When the reaction O-H* + WCl6 → O-WCl5* + HCl (first ligand exchange) on α-cristobalite SiO2(101) surface with 4.9 single silanol groups/nm² (slab area 1.63 nm² per cell) is calculated with rev-vdW-DF2//r2SCAN+rVV10 (remark: not checked against measurements), the adsorption energy E_ads of the reactant (negative = exothermic) is -0.47 eV, the ΔE_rxn (separated reactants → separated products) is -0.53 eV, the reaction energy ΔE_r before product desorption, referenced to the separated reactants is -0.72 eV and the ΔE_des (gaseous product) is 0.20 eV.